Simulation summary

- interstitial O2 in a-InGaZnO4 (cooling rate 3 K/ps), next to a void, where at charge 0 it settles as molecular O2 in the triplet state, both O atoms lacking bonds to metal cations: DD-PBE0 (remark: a learned potential made the glass; not checked against measurements, and a related check on crystals missed; one site in one model) effective correlation energy U 0.28 eV